With vdW-DF2, we obtain for VTe2 in P6_3mc, no. 186 ((0001) in-plane biaxial strain of +2.25%) a theoretical band-gap energy of 0.00 eV. In the lab, Y (phase not stated) at ambient pressure shows a band gap of 0 eV (metallic, no gap). With HSE06, we obtain for bcc Y in Im-3m, no. 229 (at p = 2 GPa) a theoretical band-gap energy of 0.00 eV. With LDA, we obtain for BaP in P-6m2, no. 187 a theoretical band-gap energy of 0.24 eV. Calculations on CaCu2O3 in Pmmn, no. 59 (-1.5% strain applied along the [100] axis) with HSE06 yield a theoretical band-gap energy of 0.00 eV. Calculations on Hf3SSe3Te2 in Cm, no. 8 (at the lattice parameters of Pt3SSe3Te2) with r2SCAN+rVV10 yield a theoretical band-gap energy of 0.00 eV. With HSE06, we obtain for ordered In0.25Al0.75P0.5Sb0.25As0.25 in Cm, no. 8 ((100) in-plane biaxial strain of +2%) a theoretical band-gap energy of 1.44 eV. Calculations on Sr2YSbO6 in P21/c (at 8 GPa) with PBEsol yield a theoretical band-gap energy of 4.39 eV. With LDA, we obtain for Cs2HgF6 in Fm-3m, no. 225 a theoretical band-gap energy of 0.00 eV.